Within PET-OMat-S (machine-learned potential), trirutile MgBi2O6 (+1% biaxial strain in the (001) plane) (remark: without LO-TO splitting) is found to have a highest phonon wavenumber at q = 0 (without LO–TO splitting) of 608 cm-1.
trigonal InAl3N2P2 [P3m1] (on the lattice of GaAl3N2P2) was studied in HISS (remark: without LO-TO splitting), where its highest phonon wavenumber at q = 0 (without LO–TO splitting) equals 803 cm-1.
monoclinic CsRbAuF6 [Cm] (+3% biaxial strain in the (010) plane) was studied in PBEsol (remark: without LO-TO splitting), where its highest phonon wavenumber at q = 0 (without LO–TO splitting) equals 569 cm-1.
tetragonal Rb2SF4Br2 [I4/mmm] was studied in vdW-DF3-opt2 (remark: without LO-TO splitting), where its highest phonon wavenumber at q = 0 (without LO–TO splitting) equals 473 cm-1.